First-principles data

Zn2GeF8 (space group C2/m, No. 12) by r²SCAN -> gap slope with pressure 23.0 meV/GPa, computed gap slope with log volume -1.83 eV, computed least direct gap slope with log volume -1.82 eV, hydrostatic bulk modulus 79.4 GPa
SrCdCoF6 (space group P-31c, No. 163) by r2SCAN+U shifted to the HSE06 gap -> refractive index at 589 nm (across c) 1.50, refractive index at 589 nm (along c) 1.48
Ba6IrAg2Au (space group P2_1/c, No. 14) by r²SCAN -> states at the Fermi level 0.58 per eV per atom
Li4CdGe2S7 (space group Cc) by r²SCAN -> volume 20.9 Å³ per atom
Y2InCl7 (space group Pnma) by HSE -> computed least direct gap 4.84 eV, computed band gap with spin-orbit coupling 4.69 eV
RhTe6I3 (space group R-3c) by r2SCAN+rVV10 -> field gradient Vzz (Rh) -0.12 ×10²¹ V/m², field gradient's asymmetry (Rh) 0.00, field gradient Vzz (Te) 50.3 ×10²¹ V/m², field gradient's asymmetry (Te) 0.61, field gradient Vzz (I) -36.7 ×10²¹ V/m², field gradient's asymmetry (I) 0.23
ScPd2In2 (space group P-3m1, No. 164) by r²SCAN -> states at the Fermi level per eV per atom of its element (Sc 3d) 0.50, states at the Fermi level per eV per atom of its element (Pd 4d) 0.12, states at the Fermi level per eV per atom of its element (In 5s) 0.029, states at the Fermi level per eV per atom of its element (In 5p) 0.33
Rb2CaThS4 (space group P2/m, No. 10) by r2SCAN+rVV10 -> band centre from the valence band top (filled shells, S 3p) -1.20 eV
NaAgSnBr4 (space group Imma, No. 74) by r2SCAN+rVV10 shifted to the HSE06 gap -> refractive index at 589 nm (along a) 2.17, refractive index at 589 nm (along b) 2.19, refractive index at 589 nm (along c) 2.18
Ag6UF12 (space group R-3, No. 148) by r²SCAN -> site moments (Ag) 0.11 μB, site moments (U) 0.89 μB
LaMg4Ni (space group Pmma, No. 51) by r²SCAN -> colour CIELAB (L*) 83, colour CIELAB (a*) 1, colour CIELAB (b*) 1, colour CIELAB (C*) 2
BaFeAl4 (space group Pmma) by r²SCAN -> field gradient Vzz (Ba) -6.35 ×10²¹ V/m², field gradient's asymmetry (Ba) 0.17, quadrupole coupling size (Ba) 36.3 MHz, highest NQR line (Ba) 18.2 MHz, field gradient Vzz (Fe) 4.24 ×10²¹ V/m², field gradient's asymmetry (Fe) 0.66